Calculated properties

formula  symmetry  theory  remark  energy of mixing from Ba2CoAgN and Ba2CoAgC in the P4/mmm structure [meV/atom]
Ba4Co2Ag2CN  I4/mmm  r²SCAN  doubtful: the cell and its end members may not have kept one structure  -14.59